Calculated properties

## Si diffusion along the Σ19 (331)[1-10] symmetric tilt grain boundary in fcc Al
r2SCAN meta-GGA results
remark: this method missed its lab check
segregation energy from the Al lattice interior, most stable bulk site as reference (negative = stable segregation): -0.34 eV